Simulation summary

HSE06 run on an N vacancy near the interface of SiO2 on Si3N4 (model 2), 4.9 Å into the amorphous Si3N4 from interface 2, at a site bonded to 3 Si (remark: one site in one model; a metastable level; not converged with the cell's size; this method missed its lab check; includes rebonding) finished: vertical transition level relative to the a-Si₃N₄ valence band maximum, q = -2 → -3 = 4.73 eV, E_rel (q: -2 → -3, after the vertical transition) = 1.58 eV, vertical transition level relative to the a-Si₃N₄ valence band maximum, q = -3 → -2 = 1.93 eV, E_rel (q: -3 → -2, after the vertical transition) = 1.21 eV, mass-weighted displacement ΔQ between charge states -2 and -3 = 3.8 amu^½ Å